Simulation summary

| crystal | symmetry | theory | E<sub>f</sub> [eV per atom] |
|---|---|---|---|
| Mg4PdSn2 | Cmmm | r2SCAN meta-GGA | -0.25 |
| triclinic Li<sub>2</sub>AgPdF<sub>6</sub> | P1 | r2SCAN meta-GGA | -2.08 |
| trigonal CaAgZn<sub>2</sub>Al<sub>2</sub> | P-3m1 | r2SCAN meta-GGA | -0.18 |
| tetragonal SrNiAuSn<sub>2</sub> | P4/nmm | r2SCAN meta-GGA | -0.52 |
| tetragonal Sr<sub>2</sub>RhZn<sub>4</sub>Ga<sub>3</sub> | P-4m2 | r2SCAN meta-GGA | -0.39 |
| triclinic LiPTeO<sub>5</sub> | P-1 | r2SCAN meta-GGA | -1.96 |
| tetragonal ordered Mg<sub>0.75</sub>Zn<sub>0.25</sub>Ga<sub>3</sub> | P4/mmm | r2SCAN meta-GGA | 0.00 |
| AgIn2S3Cl | R-3m | r2SCAN meta-GGA | -0.79 |
| monoclinic V<sub>2</sub>Pd<sub>8</sub>Zn | C2/m | r2SCAN meta-GGA | -0.29 |
| tetragonal MgFeAlO<sub>4</sub> | P4<sub>1</sub>22 | r2SCAN+U | -2.71 |
| orthorhombic Ca<sub>2</sub>ZnSnO<sub>5</sub> | Cmc2<sub>1</sub> | r2SCAN meta-GGA | -2.41 |
| monoclinic InZr<sub>3</sub>Te<sub>6</sub> | P2<sub>1</sub>/m | r2SCAN+rVV10 | -0.88 |
| rhombohedral Li<sub>3</sub>VO<sub>4</sub>·6H<sub>2</sub>O | R3 | r2SCAN meta-GGA | -1.50 |
| orthorhombic RbCaInTe<sub>3</sub> | Cmcm | r2SCAN+rVV10 | -1.20 |
| rhombohedral ordered CaHg<sub>0.75</sub>Cd<sub>0.25</sub> | R-3m | r2SCAN meta-GGA | -0.55 |
| orthorhombic MoNi<sub>6</sub>Rh | Fmmm | r2SCAN meta-GGA | 0.02 |
| Ca2LaGa3 | Cmmm | r2SCAN meta-GGA | -0.53 |
| Sc3MgFe8 | R3m | r2SCAN meta-GGA | -0.09 |
| C2H6O2N4 | P21/c | r2SCAN+rVV10 | -0.35 |
| cubic BaLaCrTiO<sub>6</sub> | F-43m | r2SCAN+U | -3.27 |
| Cr3Rh5 | Cmmm | r2SCAN meta-GGA | -0.14 |
| monoclinic SrCr<sub>2</sub>F<sub>6</sub> | C2/m | r2SCAN+U | -3.16 |
| monoclinic C<sub>4</sub>H<sub>8</sub>Br<sub>2</sub>CuN<sub>2</sub>O<sub>4</sub> | C2/c | r2SCAN+rVV10 | -0.40 |
| monoclinic La<sub>3</sub>IrGe<sub>3</sub> | C2/m | r2SCAN meta-GGA | -0.92 |
| tetragonal Sr<sub>2</sub>MnZn<sub>3</sub>Ge<sub>4</sub> | P-4m2 | r2SCAN meta-GGA | -0.44 |
| orthorhombic NaMnIn<sub>2</sub>Cl<sub>5</sub> | Cmc2<sub>1</sub> | r2SCAN+U+rVV10 | -1.39 |
| ScNb5Mo6 | Immm | r2SCAN meta-GGA | -0.03 |
| Ba3SrBr8 | I4/mmm | r2SCAN+rVV10 | -2.50 |
| Ca2Ag7Zn | P-4m2 | r2SCAN meta-GGA | -0.12 |
| Sr5InAl2 | I4/mcm | r2SCAN meta-GGA | -0.28 |
| orthorhombic Ca<sub>2</sub>FePt<sub>2</sub> | Immm | r2SCAN meta-GGA | -0.73 |
| FeAl2B2 | P4/mbm | r2SCAN meta-GGA | -0.13 |